Simulation summary

## monoclinic Ti$_{2}$Rb$_{2}$O$_{5}$ (space group No. 15)
r2SCAN+U results
formation energy: -2.80 eV/atom

## orthorhombic Fe$_{3}$NaCs$_{2}$As$_{4}$ (space group No. 72)
DFT-r2SCAN results
formation energy: -0.42 eV/atom

## Cs2CuVS4 (space group Fddd)
DFT-PBE results
formation energy: -1.07 eV/atom

## Y4Mn5Ga3 (space group C2/m)
r2SCAN+rVV10 results
formation energy: -0.36 eV/atom

## α-MoO$_{3}$ (space group No. 62)
r2SCAN+rVV10 results
formation energy: -2.07 eV/atom
measured: formation enthalpy = -180.3 kcal/mol, or -1.955 eV/atom (orthorhombic MoO3 type, 298 K)

## hexagonal TiO$_{2}$ (space group No. 194)
DFT-PBE results
formation energy: -3.00 eV/atom
measured: TiO2 (rutile, P42/mnm): formation enthalpy = -218 kcal/mol (298 K)

## K2BaWO5 (space group P4/n)
DFT-PBE results
formation energy: -2.24 eV/atom

## AgCuCl4 (space group P2/c)
r2SCAN+D4 results
formation energy: -0.59 eV/atom

## GdRh2Pb (space group Fm-3m)
DFT-r2SCAN results
formation energy: -0.55 eV/atom

## tetragonal Ta$_{5}$B$_{3}$ (space group No. 140)
DFT-PBE results
formation energy: -0.53 eV/atom

## orthorhombic CrLaSe$_{3}$ (space group No. 62)
DFT-r2SCAN results
formation energy: -1.56 eV/atom

## monoclinic ZnSrSi$_{2}$O$_{6}$ (space group No. 15)
DFT-PBE results
formation energy: -2.59 eV/atom

## monoclinic LiKSi$_{2}$O$_{5}$ (space group No. 4)
DFT-r2SCAN results
formation energy: -2.78 eV/atom

## monoclinic NbCsI$_{4}$Cl$_{2}$ (space group No. 12)
HSEsol results
formation energy: -1.07 eV/atom

## orthorhombic Be$_{4}$BaAs$_{2}$Se$_{2}$ (space group No. 38)
rev-vdW-DF2 results
formation energy: -0.71 eV/atom

## rhombohedral BiSnAsTe (space group No. 160)
r2SCAN+rVV10 results
formation energy: -0.14 eV/atom